Task: estimate the r2SCAN meta-GGA result for an In atom (with a share of the trapped electrons; neighbours O at 2.06, 2.14 and 2.17 Å; nearest metal In at 2.84 Å; 1.57 Å from the defect) at an O vacancy holding one H (charge -1; as H on metal; the missing O was bonded to 2 In and 1 Zn; nearest metals In at 1.6 Å, In at 1.8 Å, Zn at 2.2 Å, Zn at 2.6 Å and In at 3.4 Å) in low-density amorphous InGaZnO4 (5.24 g/cm³) (remark: such values missed their lab check, which had only other elements; a learned potential made the glass; metals trap two of the electrons, and in HSE06 such forms are almost never as stable as charge +1).
Answer: quadrupole coupling C_Q of ¹¹⁵In 294 MHz and field-gradient asymmetry η 0.30